* Mg-Ag-Al compound MgAg₂Al (Fm-3m): PBE atomic volume 17.3 Å³/atom